First-principles data

Crystal  Symmetry  System  Method  Remark  Isotropic HFCC for ¹³C [MHz]  b(¹³C) (where A∥ = a + 2b) [MHz]  Voronoi spin population of the atom [electrons]
C  Fd-3m  vacancy of C next to a vacancy of C, charge -1, spin 1/2, about Cs symmetry, nucleus: C with 4 C at 1.53 to 1.55 Å, 3.88 Å from the atom with the most spin, mean of 2 alike  PBEsol on HSE06 geometries  may be spin-contaminated  -15.5  -2.26  -0.019
4H-CSi  -  nearest-neighbor O<sub>i</sub>–Si<sub>C</sub> pair, 4H polytype, charge +1, spin 1/2, on the quasi-cubic site of C, about C1 symmetry, nucleus: C with 4 Si at 1.87 to 1.89 Å, 5.91 Å from the atom with the most spin  DD-PBE0 on HSE06 geometries  this charge is never the stable one  16.4  2.54  0.026